With rMS-RPBEl, we obtain for GaY4TeSe2 (space group P2/m) a density of states within about 0.4 eV of the Fermi energy of 0.368 states/eV per atom.
With DFT-PBEsol, we obtain for the (100) surface of Ti3Ga (space group Pmmn) (4.6 Å film) a work function Φ of 4.43 eV.